First-principles data

1. Ti2CrCoIr2Ga2 [P-4m2]: DFT (r2SCAN) sunlight absorbed by an opaque piece 50 %, daylight through a 10 nm film 19 %, width of hyperbolic range 0.00 eV, mean interband ε2 from 800 to 2500 nm 19